{"formula": "Y2AuZn16", "sg": "R3m", "case": "(10-11) surface", "xc": "r2SCAN", "surface formation energy [J m-2]": 1.25}
{"formula": "tetragonal ErAgTe2", "sg": "P-42_1m", "case": "(001) surface", "xc": "r2SCAN", "surface formation energy [J m-2]": 0.37}
{"formula": "YRh5", "sg": "P6/mmm", "case": "(21-31) surface", "xc": "r2SCAN", "surface formation energy [J m-2]": 2.00}
{"formula": "Ta2MoOs", "sg": "Fm-3m", "case": "(111) surface", "xc": "r2SCAN", "surface formation energy [J m-2]": 3.55}
{"formula": "cubic AuGeTe", "sg": "P2_13", "case": "(201) surface", "xc": "r2SCAN+rVV10", "remark": "perhaps lowered by a distortion", "surface formation energy [J m-2]": 0.65}
{"formula": "tetragonal Hf4NbN4", "sg": "I4/m", "case": "(001) surface", "xc": "r2SCAN", "surface formation energy [J m-2]": 1.75}
{"formula": "hexagonal Nb4GaC2", "sg": "P6_3/mmc", "case": "(20-23) surface", "xc": "r2SCAN", "surface formation energy [J m-2]": 2.58}
{"formula": "triclinic Sr24Hf6O35Se", "sg": "P1", "case": "(1-10) surface", "xc": "r2SCAN", "remark": "perhaps lowered by a distortion", "surface formation energy [J m-2]": 0.80}
{"formula": "orthorhombic LuFe4Ge2", "sg": "Pnnm", "case": "(120) surface", "xc": "r2SCAN", "surface formation energy [J m-2]": 1.74}
{"formula": "trigonal Li2Ti4O9", "sg": "P-3c1", "case": "(01-13) surface", "xc": "r2SCAN", "surface formation energy [J m-2]": 1.14}
{"formula": "cubic ZrNi4Zn", "sg": "F-43m", "case": "(100) surface, without spin polarization", "xc": "RPBE", "surface formation energy [J m-2]": 1.77}
{"formula": "B2 YRh", "sg": "Pm-3m", "case": "(211) surface", "xc": "r2SCAN", "surface formation energy [J m-2]": 1.48}
{"formula": "tetragonal Ag2HgSnTe4", "sg": "I-42m", "case": "(001) surface", "xc": "r2SCAN+rVV10", "surface formation energy [J m-2]": 0.31}
{"formula": "cubic HfTaV4", "sg": "F-43m", "case": "(110) surface", "xc": "r2SCAN", "surface formation energy [J m-2]": 2.38}
{"formula": "rhombohedral NbBe3", "sg": "R-3m", "case": "(11-26) surface", "xc": "r2SCAN", "surface formation energy [J m-2]": 2.84}
{"formula": "monoclinic HfZr4O", "sg": "C2/c", "case": "(001) surface", "xc": "r2SCAN+rVV10", "surface formation energy [J m-2]": 2.29}